Simulation summary

Within CAM-B3LYP, Hg2Zn4S5Se [R3m] ((0001)-plane biaxial strain: -1%) is found to have a V/N of 22 A^3/atom.
Within PET-OMat-S+D3(BJ) (machine-learned potential), Ga3Al3TeSe2S3 [P31m] is found to have a V/N of 24 A^3/atom.
NbWTiC3 [Cm] was studied in DFT (PBEsol) (remark: without LO-TO splitting), where its maximum zone-center phonon frequency (no LO-TO splitting) equals 653 cm⁻¹.
YTi2N3 [P-3m1] was studied in MACE-MPA-0 (machine-learned potential), where its bulk modulus B equals 236 GPa.
Within HSE06 hybrid DFT, Zr3Pt4As4 [I-42m] (on the lattice of Zr3Pt4Sb4) is found to have a computed E_g^dir of 0.735 eV.
Within PET-OMat-S (machine-learned potential), Mg2CdZn2O5 [R3m] is found to have a C44 of 35.67 GPa, a polycrystalline Poisson's ratio ν (Hill average) of 0.335, a polycrystalline longitudinal sound velocity of 5.976 km s⁻¹, a transverse acoustic velocity v_T in polycrystalline form of 2.978 km s⁻¹ and a Debye characteristic temperature from elastic data of 421.1 K.
YAuNi [Imma] was studied in PBEsol+DMFT, where its long-time d-shell moment in the paramagnet (maximum over sites) equals 0.050 μ_B, its largest instantaneous d-shell moment m_inst equals 1.014 μ_B and its quasiparticle mass enhancement 1/Z equals 1.145.
Within DD-RSH-CAM, calcium wolframate (CaWO4) [I41/a] ([001] axis strained uniaxially by +3%) is found to have a computed energy gap of 7.6 eV.
Within HSE06 hybrid DFT, ordered Ge0.25Si0.75C [P-4m2] ([001] axis strained uniaxially by +1.5%) is found to have a computed energy gap of 2.2 eV.
Within DFT (PBEsol), Ca2NiSbO6 [Fm-3m] is found to have a ΔE_f of -1.9 eV atom⁻¹.
Within PET-OMat-S (machine-learned potential), NiPt2Au9 [C2/m] ((001)-plane biaxial strain: +1.5%) is found to have a strain energy per atom of 2.989 meV/atom and a mean in-plane stress σ_∥ (positive = tensile) of 1.802 GPa.
Within PET-OMAD-S (machine-learned potential), RuNi2Al3 [P4/mmm] (remark: without LO-TO splitting) is found to have a maximum zone-center phonon frequency (no LO-TO splitting) of 381 cm⁻¹.